Simulation summary

Calculations on a Na substitutional on Si (NaSi) in 4H-SiC [P63mc] (at the 2a Wyckoff position with 4 C nearest neighbours, average distance 1.88 Å) with r2SCAN with HSE06 band edges yield a zero-phonon line (ZPL) for hole capture at q = -1 of 1.62 eV, a relaxation energy for hole capture in charge state -1 of 0.34 eV, an average phonon energy ⟨ħω⟩ for hole trapping at a defect of charge -1 of 78 meV, a lower bound on the HR factor for hole capture at charge -1 of 4.4, a crossing-point barrier for nonradiative multiphonon hole capture by the center in charge state -1 of 1.21 eV and a PL FWHM (300 K, hole capture, initial charge -1) of 0.40 eV.